{"formula": "Au₄Pd₃Ti₂", "sg": "C2/m, monoclinic", "xc": "r2SCAN", "density of states within about 0.4 eV of the Fermi level [states/eV per atom]": 0.484}
{"formula": "Cu₄AuZr", "sg": "F4̄3m, cubic", "case": "neutral gold-site vacancy (VAu), 24-atom supercell", "xc": "LDA", "density of states within about 0.4 eV of the Fermi level [states/eV per atom]": 0.482}
{"formula": "PtNiNb", "sg": "Pmmn, orthorhombic", "xc": "PBEsol", "density of states within about 0.4 eV of the Fermi level [states/eV per atom]": 0.683}
{"formula": "Ga₂CuPd₃", "sg": "C2/c, monoclinic", "xc": "BEEF-vdW", "density of states within about 0.4 eV of the Fermi level [states/eV per atom]": 0.264}
{"formula": "CsCl-type CuPd", "case": "rhenium-for-palladium substitution (RePd), site fraction 1/16", "xc": "PBEsol", "remark": "doubtful", "density of states within about 0.4 eV of the Fermi level [states/eV per atom]": 0.779}
{"formula": "Au4Si", "sg": "C2221", "xc": "HSE06", "density of states within about 0.4 eV of the Fermi level [states/eV per atom]": 0.111}
{"formula": "La₄NP₂Bi", "sg": "Cmcm, orthorhombic", "case": "neutral lanthanum-site vacancy (VLa) (next to 2 N), 32-atom supercell", "xc": "mBEEF", "density of states within about 0.4 eV of the Fermi level [states/eV per atom]": 0.177}
{"formula": "Al₁₀Cu₂MoW₃", "sg": "P4/mmm, tetragonal", "case": "germanium-for-aluminum substitution (GeAl) (next to 6 Al, 2 Cu, 1 Mo and 3 W), site fraction 1/20", "xc": "r2SCAN+SOC", "density of states within about 0.4 eV of the Fermi level [states/eV per atom]": 0.195}
{"formula": "2H-TaS₂", "sg": "P6₃/mmc, hexagonal", "case": "carbon-for-sulfur substitution (CS), site fraction 1/16", "xc": "rVV10", "density of states within about 0.4 eV of the Fermi level [states/eV per atom]": 0.498}
{"formula": "AuPd", "sg": "C2/m, monoclinic", "case": "zinc-for-gold substitution (ZnAu), site fraction 1/18", "xc": "vdW-DF-C09", "density of states within about 0.4 eV of the Fermi level [states/eV per atom]": 0.840}
{"formula": "Ga₂NbZr₃C₂", "sg": "P3m1, trigonal", "case": "neutral gallium-site vacancy (VGa) (next to 6 Ga, 3 Nb and 3 Zr), 32-atom supercell", "xc": "HSE06", "density of states within about 0.4 eV of the Fermi level [states/eV per atom]": 0.332}
{"formula": "Cr3FeB2", "sg": "Fmm2", "xc": "PBEsol", "density of states within about 0.4 eV of the Fermi level [states/eV per atom]": 0.819, "spin polarisation near the Fermi level [%]": -6.10, "largest spin moment on one atom [μB]": 0.427}
{"formula": "Mg4La5Ag", "sg": "P4/mmm", "xc": "HSE06", "density of states within about 0.4 eV of the Fermi level [states/eV per atom]": 0.844}
{"formula": "NiRhScY", "sg": "F4̄3m, cubic", "case": "zirconium-for-scandium substitution (ZrSc), site fraction 1/8", "xc": "r2SCAN", "density of states within about 0.4 eV of the Fermi level [states/eV per atom]": 0.612}
{"formula": "Zr₂Hf₃S₆Te₄", "sg": "P1, triclinic", "case": "neutral tellurium-site vacancy (VTe) (site 3 of 4), 30-atom supercell", "xc": "HSE06+D3(BJ)", "density of states within about 0.4 eV of the Fermi level [states/eV per atom]": 0.321}
{"formula": "Ni₁₂Hf₂P₇", "sg": "P6̄, hexagonal", "case": "tantalum-for-hafnium substitution (TaHf) (15-fold site), site fraction 1/4", "xc": "r2SCAN+SOC", "density of states within about 0.4 eV of the Fermi level [states/eV per atom]": 0.430}
{"formula": "Nb₃Te₄", "sg": "P6₃/m, hexagonal", "case": "gold-for-niobium substitution (AuNb), site fraction 1/12", "xc": "r2SCAN+D3(BJ)", "density of states within about 0.4 eV of the Fermi level [states/eV per atom]": 0.396}
{"formula": "SnY₈Sb₃Te₄", "sg": "R3̄m, rhombohedral", "case": "lutetium-for-yttrium substitution (LuY) (next to 2 Sb, 1 Sn and 3 Te), 12.5% Lu doping", "xc": "r2SCAN", "density of states within about 0.4 eV of the Fermi level [states/eV per atom]": 0.344}
{"formula": "BiIn₂Ag₉", "sg": "P4/mmm, tetragonal", "case": "neutral silver-site vacancy (VAg) (site 1 of 4), 24-atom supercell", "xc": "HSE12s", "density of states within about 0.4 eV of the Fermi level [states/eV per atom]": 0.287}
{"formula": "Ti8Sn", "sg": "I4/mmm", "case": "neutral Sn-on-Ti antisite (next to 1 Sn and 11 Ti), 27-atom cell", "xc": "PBEsol", "density of states within about 0.4 eV of the Fermi level [states/eV per atom]": 1.250}
{"formula": "hexagonal WC", "sg": "P-6m2", "case": "Mg substituting for W, 6.25% Mg", "xc": "PBEsol", "density of states within about 0.4 eV of the Fermi level [states/eV per atom]": 0.304}
{"formula": "Al₂Co₃Hf", "sg": "P3̄m1, trigonal", "case": "neutral cobalt-site vacancy (VCo) (next to 4 Al and 4 Hf), 36-atom supercell", "xc": "PBEsol", "density of states within about 0.4 eV of the Fermi level [states/eV per atom]": 0.560, "spin polarisation near the Fermi level [%]": 13.37, "net spin moment of the cell [μB]": 2.98, "largest spin moment on one atom [μB]": 0.424}
{"formula": "Pt2S3", "sg": "R-3m", "case": "neutral S vacancy (site 2 of 3), 30-atom cell", "xc": "MS1", "density of states within about 0.4 eV of the Fermi level [states/eV per atom]": 0.281}
{"formula": "ZnFeY₂C", "sg": "P4/mmm, tetragonal", "case": "neutral antisite yttrium on the zinc sublattice (YZn), 30-atom supercell", "xc": "r2SCAN+rVV10", "density of states within about 0.4 eV of the Fermi level [states/eV per atom]": 0.537, "spin polarisation near the Fermi level [%]": -15.61, "largest spin moment on one atom [μB]": 1.411}
{"formula": "Nb₈Ta₃", "sg": "C2/m, monoclinic", "xc": "rev-vdW-DF2", "density of states within about 0.4 eV of the Fermi level [states/eV per atom]": 1.406}
{"formula": "Mo₂V₃ZrN₆", "sg": "P3m1, trigonal", "case": "chromium-for-molybdenum substitution (Cr_{Mo}) (site 1 of 2), 16.7% Cr doping", "xc": "revTPSS", "density of states within about 0.4 eV of the Fermi level [states/eV per atom]": 0.530}
{"formula": "CaAu2Si2", "sg": "I4/mmm", "case": "neutral Au vacancy, 25-atom cell", "xc": "PBEsol", "density of states within about 0.4 eV of the Fermi level [states/eV per atom]": 0.322}
{"formula": "WGe2", "sg": "I4/mmm", "case": "Ag substituting for W, 1 in 9", "xc": "rVV10", "density of states within about 0.4 eV of the Fermi level [states/eV per atom]": 0.251}
{"formula": "Cu5Zn6", "sg": "Immm", "case": "neutral Zn-on-Cu antisite (site 2 of 3), 33-atom cell", "xc": "PBEsol", "density of states within about 0.4 eV of the Fermi level [states/eV per atom]": 0.270}
{"formula": "V₂NbTaN₄", "sg": "P6̄m2, hexagonal", "case": "oxygen-for-nitrogen substitution (O_{N}) (next to 3 Ta and 3 V), site fraction 1/16", "xc": "HSE06", "density of states within about 0.4 eV of the Fermi level [states/eV per atom]": 0.122}
{"formula": "W₂MoO₈", "sg": "Amm2, orthorhombic", "xc": "SOGGA11", "density of states within about 0.4 eV of the Fermi level [states/eV per atom]": 0.285}
{"formula": "Zr₂ScMg₃", "sg": "C2/m, monoclinic", "case": "neutral magnesium-site vacancy (VMg) (next to 6 Mg, 4 Sc and 2 Zr), 36-atom supercell", "xc": "r2SCAN", "density of states within about 0.4 eV of the Fermi level [states/eV per atom]": 0.906}